Computed values

At the r2SCAN meta-GGA level, one impact of a neutral 25 eV Ar atom on fluorinated m-HfO$_2$($\bar{1}$11) holding 18.3 F/nm², after 4.6/nm² exchanges of O for 2 F (incident along the normal, on a line that passes 0.85 Å from F 2.1 Å below the top and 1.61 Å from Hf 2.9 Å below the top, slab at 0 K, at the moment of the greatest force on the projectile) (remark: not checked against measurements; one trajectory, not a mean) shows a potential energy referenced to the undisturbed surface and a distant projectile of 7.21 eV.